Simulation summary

r2SCAN+rVV10 run on LaReO₄(CO₃) (space group Pca2₁) finished: shear modulus G = 20 GPa, modulus of elasticity = 53 GPa
r²SCAN run on CaSe (space group P6₃/mmc) finished: shear modulus G = 31 GPa, modulus of elasticity = 77 GPa
r²SCAN run on Ba₂₅TiF₅₄ (space group P1) finished: shear modulus G = 21 GPa, modulus of elasticity = 56 GPa
r²SCAN run on AgSbO₃ (space group F4̄3m) finished: shear modulus G = 74 GPa, modulus of elasticity = 191 GPa